Computed values

Pt7Ag [Fm-3m], neutral H interstitial, 32-atom cell, Pt-rich by DFT-HSE06 (remark: doubtful: it includes the strain energy of another functional's geometry) => defect formation energy 0.28 eV
BaMgAu2Zn [I-4m2], (100) surface, 4.3 Å film by DFT-PBEsol => surface energy 0.77 J/m2
hexagonal V4ZnC2S [P-6m2, No. 187], neutral antisite zinc on the carbon sublattice, 32-atom cell, from the pure elements by r2SCAN+rVV10 => defect formation energy 4.99 eV
tetragonal BaNi2Ga2 [I4/mmm, No. 139], (100) surface plane, 10.4 Å film by DFT-r2SCAN => calculated band gap 0.00 eV
hexagonal KZnAs [P-6m2, No. 187], phosphorus substitutional on arsenic, 1 in 12 by DFT-HSE06 (remark: doubtful: it includes the strain energy of another functional's geometry) => substitution energy 0.15 eV
rhombohedral PdNi2Sn4 [R-3m, No. 166], neutral tin self-interstitial, 28-atom cell, from the pure elements by r2SCAN+rVV10 (remark: doubtful) => defect formation energy 1.50 eV
rhombohedral Ca4N2BrI [R-3m, No. 166], (11-20) surface plane, 7.4 Å film by PET-MAD-S 1.6 (machine-learned potential) => surface energy 0.71 J/m2
tetragonal Na2MgSnSe4 [I-4, No. 82], (100) surface plane, 13.8 Å film by HISS => calculated smallest direct gap 2.968 eV